Calculated properties

Compound  Case  Method  Remark  Result
hydrogenated amorphous silicon carbide (a-SiC:H, 42 at.% H, Si40C44H60 cell)  reaction Si-CH3 + HBr → Si-Br + CH4 of one molecule with one Si-CH3 bond, at one 1.89 Å bond picked as typical, with the attacked Si bonded to 4 C, and the leaving C to 3 H and 1 Si at angles of 111°, 111° and 112° to the bond  r2SCAN+rVV10  the glass is a bond-switching model  ZPVE contribution to the reactant-complex energy (w.r.t. the infinitely separated molecule and glass) 0.06 eV; ZPE(TS) − ZPE(free gas) − ZPE(empty glass) 0.03 eV; zero-point energy correction to the energy of reaction (from the gas-phase molecule and the empty glass, with the by-product released as free gas) 0.08 eV
gaseous GeHCl2  name: dichlorogermyl radical  G0W0@ωB97X-D3(BJ)//ωB97X-D3(BJ)  not checked against measurements  ionization energy of occupied level 7, counted from the highest, degenerate levels grouped 13.8 eV; ionization energy of occupied level 8, counted from the highest, degenerate levels grouped 14.0 eV; ionization energy of occupied level 9, counted from the highest, degenerate levels grouped 14.2 eV; ionization energy of occupied level 10, counted from the highest, degenerate levels grouped 17.8 eV; ionization energy of occupied level 11, counted from the highest, degenerate levels grouped 18.5 eV; ionization energy of occupied level 12, counted from the highest, degenerate levels grouped 25.1 eV